Simulation summary

gas-phase dissociative electron attachment e⁻ + GeH2(NMe2)2 → GeH2(NMe2) + NMe2⁻; PBE0-D3(BJ)//ωB97X-D3(BJ) (remark: not checked against measurements); thermochemical reaction threshold ΔE(0 K) 2.42 eV
Ge(OH)3-OGeH3 cluster model of GeO2 at the second transition state of Ge–O cleavage by F⁻(aq), 3 further explicit waters, etchant at 1 mol/L, associative path; at this point: 2 H transfers; B3LYP-D4/C-PCM; length of the Ge–O bond to the leaving group 2.041 Å; modulus of the imaginary frequency ωi 952 cm^-1
non-crystalline LaAlO3, reaction La-O + H2O → La-OH + H-O of one molecule with one La-O bond, one representative site: d(La–O) = 2.67 Å, attacked La neighbors 7 O, leaving O neighbors 1 Al + 3 La, ∠La–O–X = 100°, 102°, 103° from this bond; r2SCAN+rVV10 (remark: a learned potential made the glass; other bonds change too; the molecule falls apart with no barrier; includes a lasting rearrangement of the glass); zero-point energy correction to the reaction energy (relative to the free gas and the empty glass) 0.14 eV
S substituting for Ni at the Σ3 (112)[1-10] symmetric tilt grain boundary in CsCl-type NiAl, 4.98 solute atoms/nm²; r2SCAN + Landauer transport (remark: this method missed its lab check on pure metals' clean boundaries; may not be converged); excess specific resistance relative to the clean boundary 1.51 fΩ m²; RA 1.80 fΩ m²; average reflection probability R 65.3 %; Landauer–Büttiker conductance per unit area 0.3625 ×10¹⁵ S/m²
La-substituted m-phase ZrO2 (P21/c) with a La cation fraction of 6.25% and a compensating O-vacancy fraction of 1.56%, coherent with the (111) plane of the polar phase at +2% biaxial strain, in its own most stable orientation, one SQS supercell (Zr30La2O63); GGA-PBEsol (remark: not checked against measurements); mean static dielectric constant at fixed strain 22.9; out-of-plane static dielectric constant (constant strain, long axis ~55° and twofold axis ~55° from the film normal, normal inside the obtuse angle) 23.3; mean high-frequency relative permittivity 5.43; smallest principal component of the clamped static dielectric tensor 19.5; second-largest principal static permittivity at constant strain 23.9; greatest principal value of the static relative permittivity tensor at zero strain change 25.3
dissociative electron attachment to gas-phase VOF yielding VF⁻ + O; CCSD(T)//ωB97X-D3(BJ) (remark: not checked against measurements; some of this molecule's thresholds have a large triples correction); thermochemical reaction threshold ΔE(0 K) 5.63 eV
Mo(CO)4 adsorbed on the Mo(111) surface; optB88-vdW//rev-vdW-DF2 (remark: the same calculation in rev-vdW-DF2 missed its lab check); ΔEf [Mo(s), CH4(g), H2O(g), H2(g) reference] 3.30 eV
cubic gold (Au) [No. 225], stretched along [110], otherwise unconstrained; r2SCAN meta-GGA; spacing of the Au-Au neighbours stretched most by the load at 0% strain in tension 2.917 Å; spacing of the Au-Au neighbours stretched most by the load at 1% strain in tension 2.946 Å; spacing of the Au-Au neighbours stretched most by the load at 2.5% strain in tension 2.990 Å; spacing of the Au-Au neighbours stretched most by the load at 3.1% strain in tension 3.008 Å; spacing of the Au-Au neighbours stretched most by the load at 3.8% strain in tension 3.026 Å; spacing of the Au-Au neighbours stretched most by the load at 4.3% strain in tension 3.041 Å
amorphous ternary Ga-Zn-O oxide, Ga:Zn = 2:1 by atom count; HSE06 hybrid DFT (remark: a learned potential made the glass; this method's gaps are too narrow, to judge by measurements; larger cells give narrower gaps); calculated gap measured between the tail states 3.10 eV
substrate-free ZrO2 film with a thickness of 7 cation layers, cut parallel to the (001) plane of the polar Pca21 crystal, bulk P ∥ c, clean slab, +/− faces set by P as cut; r2SCAN+rVV10 (remark: not checked against measurements; the film left that phase as it relaxed, and what it became depends on the search); mean cation q_Bader (cation layer 1 from the +P face) 2.60 e; mean cation q_Bader (cation layer 2 from the +P face) 2.66 e; mean cation q_Bader (cation layer 3 from the +P face) 2.67 e; mean cation q_Bader (cation layer 4 from the +P face) 2.67 e; mean cation q_Bader (cation layer 5 from the +P face) 2.67 e; mean cation q_Bader (cation layer 6 from the +P face) 2.67 e
bare C54-TiSi2(001) substrate against an amorphous SiO2 substrate with 4.1 × 10¹⁴ OH/cm², initial uptake of bis(cyclopentadienyl)dihydridomolybdenum with no inhibitor, at 10 Pa precursor; transition-state theory on r2SCAN+rVV10 (no better than guessing on published processes) (remark: this method missed its lab check on sticking probabilities; first steps on ideal surfaces, not a film's selectivity; one patch of a glass that a learned potential made; the limits are for a further step that takes 1 s or no time; the slab has a lower form; this approach missed its lab check on selectivity; uptake on SiO2 may be too high; uptake on TiSi2(001) may be too high); lower bound on log₁₀(r_TiSi2(001)/r_SiO2) at 150 °C 0.0; lower bound on log₁₀(r_TiSi2(001)/r_SiO2) at 250 °C 4.7; upper bound on log10(r_TiSi2(001)/r_SiO2) at 150 °C 7.5; upper bound on log10(r_TiSi2(001)/r_SiO2) at 250 °C 6.9
gas-phase reaction AlCl2(OSiMe3) → AlCl2 + OSiMe3; a collision-limit estimate on PBE0-D3(BJ) (remark: not checked against measurements); common logarithm of an upper bound on the high-pressure-limit rate constant in s⁻¹ at 200 °C -38.9; common logarithm of an upper bound on the high-pressure-limit rate constant in s⁻¹ at 300 °C -28.7; common logarithm of an upper bound on the high-pressure-limit rate constant in s⁻¹ at 400 °C -21.6
splitting of chemisorbed SiI3N(CH3)2 into adsorbed SiI2N(CH3)2 and an iodine adatom on Si-terminated TaSi2(10-12); rev-vdW-DF2 (remark: not checked against measurements; the surface itself rearranges); ΔE_rxn (species adsorbed separately) -1.81 eV
the reaction Ir(acac)3(g) + 9/2 CH3CH2OH(g) → Ir(s) + 21/2 CH3CHO(g) + 3/2 C2H4(g), acac: acetylacetonate; rev-vdW-DF2 (remark: this method missed its lab check, putting depositions too far uphill); ΔE_elec of reaction 5.51 eV; ΔG at 200 °C with each gas at 1 bar -1.09 eV; ΔG at 300 °C with each gas at 1 bar -2.27 eV; ΔG at 400 °C with each gas at 1 bar -3.43 eV
Ge–H bond cleavage in the germanium cluster model GeH(GeH3)F-H by HF2⁻ in aqueous solution, 3 additional explicit water molecules, 1 M etchant, associative pathway, not the lowest path found; r2SCAN-D4/SMD//B3LYP-D4 (remark: this method missed its lab check; rough, as a constrained structure stands in for a saddle; ωB97M-V's barriers for Ge and SiGe are far above those from measured etch rates); activation free energy at 25 °C (largest rise from the reactants or any earlier minimum) 105.6 kJ/mol
acac/Ru(10-11), 0.93 nm² cell, acac: acetylacetonate; rev-vdW-DF2 (remark: not checked against measurements; at best metastable in rev-vdW-DF2; a forced packing, past saturation); adlayer formation energy per adsorbate at 5.4 nm⁻², from CH4(g), H2O(g) and H2(g) 5.25 eV